RuO₂ adsorbed on O-precovered Ru(0001) with 9.8 O atoms per nm² (surface cell area 1.02 nm²) was studied in optB88-vdW//rev-vdW-DF2 (remark: the same calculation in rev-vdW-DF2 missed its lab check on clean surfaces), where its surface binding energy of the adsorbate, Eb (negative if bound) equals -3.77 eV and its adsorption energy difference from the bare surface (positive if weaker) equals 1.19 eV.
Within optB88-vdW//rev-vdW-DF2, MoCl₄ on NH-precovered Mo(110) (7.1 NH/nm²) (surface cell area 1.12 nm²) (remark: the same calculation in rev-vdW-DF2 missed its lab check on clean surfaces; the layer rearranges into a higher form than its reference, and a lower one may exist; it may split as it lands; the layer has a lower arrangement that the search missed; the search may have missed a lower arrangement of the layer) is found to have a surface binding energy of the adsorbate, Eb (negative if bound) of -4.80 eV.
atomic F adsorbed on fluorinated α-Al2O3(0001), with 5.1 terminal F and 5.1 bridging F per nm² (surface coverage 0.73 /nm²) was studied in HSE06-D3//r2SCAN+rVV10 (remark: not checked against measurements; a bond of the surface opens), where its adsorption energy, negative when adsorption is favourable equals -0.89 eV and its adsorption energy referenced to half a gas-phase F₂ molecule equals -0.12 eV.
Within HSE06-D3//r2SCAN+rVV10, di-sec-butylamine adsorbed on α-cristobalite SiO2(101) with 4.9 single silanols per nm² (molecularly adsorbed at 0.61 per nm²) (remark: the same calculation in r2SCAN+rVV10 missed its lab check) is found to have an adsorption energy, negative when adsorption is favourable of -1.12 eV.
CF₂O* on W(110) was studied in RPBE//rev-vdW-DF2 (remark: the same calculation in rev-vdW-DF2 missed its lab check; some starts fell apart, so it may be short-lived), where its surface binding energy of the adsorbate, Eb (negative if bound) equals -0.39 eV and its formation energy w.r.t. H₂O(g) + CH₄(g) + HF(g) + H₂(g) equals 2.60 eV.
Within HSE06-D3//r2SCAN+rVV10, SiH(NMe2)3 adsorbed on Ge(100)-(2×1), with one Cl on each dimer atom (coverage 0.78 per nm², intact) (remark: not checked against measurements; the gap nearly closes, so it's sensitive to the cell and method) is found to have an adsorption energy, negative when adsorption is favourable of -0.52 eV.
Within HSE06-D3//r2SCAN+rVV10, Si₂Cl₆(ads) on β-Si₃N₄(0001), surface termination 6.0 NH₂/nm² + 6.0 NH/nm² (molecularly adsorbed at 0.67 per nm²) (remark: not checked against measurements) is found to have an adsorption energy, negative when adsorption is favourable of -1.05 eV.
Hf(OiPr)4 adsorbed on 4H-SiC(0001), with one OH on each top Si atom (coverage 0.56 per nm², intact) was studied in ωB97M-V//r2SCAN+rVV10 (remark: not checked against measurements; an idealized termination; counts from the monomer, though the vapour can be largely dimers), where its adsorption energy, negative when adsorption is favourable equals -1.40 eV.